First-principles data

Sc15Mo3N16F2 (P-1), close pair; r2SCAN meta-GGA; shortest distance between the two F atoms: 3.043 Å
Ag₂Cu₄O₇F (No. 5), dopants far apart; r2SCAN meta-GGA; shortest distance between the two F atoms: 3.499 Å
Zr6Si2O15F (P1), middle pair; r2SCAN meta-GGA; shortest distance between the two F atoms: 3.573 Å
Re₃Cl₈F (No. 12), middle one of the dopant pairs; r2SCAN+rVV10 (remark: doubtful: the cell may not be fully relaxed); shortest distance between the two F atoms: 3.755 Å